Computed values

With r2SCAN meta-GGA, we obtain for Eu3HgO in Pm-3m, #221 a net magnetic moment of 4.50 μB per atom.

With r2SCAN meta-GGA, we obtain for Ca3Pd2Zn2P4 in P-3m1, #164 a net magnetic moment of 0.00 μB per atom.

Calculations on La2Sn2O7 in P21/m with r2SCAN+rVV10 yield a net magnetic moment of 0.00 μB per atom.

With r2SCAN meta-GGA, we obtain for LiMgBO3 in C2/c, #15 a net magnetic moment of 0.00 μB per atom.